Calculated properties

Crystal, Case, Method, Remark, "Ir 4f7/2 binding energy (referenced to the Fermi level, calibrated to one measured line) [eV]", Ir 4f7/2 BE shift from the substrate signal [eV]
0.25 ML O(fcc)/Ir(111)-(2×2), "surface Ir atom (bonded to 9 Ir, and to S of the adsorbate; 1.1 Å below the adsorbate-free surface's top heavy atom) beside reacted SOCl2 (split into ClOS (on Ir and O) and Cl (on Ir)), adsorbed at a surface density of 0.98 × 10¹⁴ per cm²", PBEsol ΔSCF on r²SCAN+rVV10 geometries, other products may be lower, 60.64, -0.16